Computed values

compound	symmetry	case	theory	result
SnK2Br6	I4/m	same cell size and shape as K2GeBr6	hybrid DFT (HSE06)	computed Eg^dir 2.781 eV; median energy of optical excitations 9.075 eV
RhCoF6	R-3	-	optPBE-vdW	magnetic moment per atom 0.5 μ_B/atom
VCo2Si2	I4/mmm	same cell size and shape as Co2ZrSi2	PET-OMat-S (machine-learned potential)	B0 117 GPa
Ti2ZnN	R-3m	+1.6% uniaxial strain along [1-100]	DFT (r2SCAN)	volume per atom 13 A^3/atom